Calculated properties

cubic Ti3Zn2O in P4132, (100) face, Ti termination above Zn by r²SCAN → half the trace of the surface stress tensor (tensile positive) 0.8 N/m
monoclinic Ag2Ga2Se3S in C2, Ga_Ag defect, Δμ at the growth limit of lowest defect ΔHf by r2SCAN with HSE06 band edges (remark: further charges may be stable) → formation energy with the Fermi level at midgap 0.86 eV